Calculated properties

With r2SCAN-L, we obtain for Sn2S3Te (P3m1) an electronic density of states near the Fermi level (within about 0.4 eV) of 0.211 states/eV per atom. Calculations on the neutral Ru vacancy (next to 8 Al) in Ti-Ru-Al compound TiRu3Al2 (P4/mmm) (24-atom simulation cell) with r2SCAN+D3(BJ)+SOC (remark: doubtful) yield an electronic density of states near the Fermi level (within about 0.4 eV) of 0.540 states/eV per atom. Calculations on substitutional Zn on the Al site (12-fold site) in G-phase Ti6Ni7Al16 (on 1 of 16 sublattice sites) with BEEF-vdW yield an electronic density of states near the Fermi level (within about 0.4 eV) of 0.450 states/eV per atom. With DFT (LDA), we obtain for a neutral Sb-on-S antisite defect in Sc4Sb2PS (P2/m) (32-atom simulation cell) an electronic density of states near the Fermi level (within about 0.4 eV) of 0.332 states/eV per atom. With r2SCAN+SOC, we obtain for substitutional In on the Pb site in Pb2TiNbO6 (lead titanium niobium oxide) (Fm-3m) (on 1 of 8 sublattice sites) (remark: doubtful) an electronic density of states near the Fermi level (within about 0.4 eV) of 0.241 states/eV per atom. With hybrid DFT (HSE06), we obtain for substitutional N on the O site in La3AlO (lanthanum aluminum oxide) (Pm-3m) (on 1 of 8 sublattice sites) an electronic density of states near the Fermi level (within about 0.4 eV) of 0.448 states/eV per atom. Calculations on V3C2 (vanadium carbide) (Cmcm) with DFT (r2SCAN) yield an electronic density of states near the Fermi level (within about 0.4 eV) of 0.478 states/eV per atom. With DFT (PBEsol), we obtain for substitutional Ti on the Sn site in Cu-Sn compound Cu3Sn (P6_3/mmc) (on 1 of 6 sublattice sites) an electronic density of states near the Fermi level (within about 0.4 eV) of 0.356 states/eV per atom.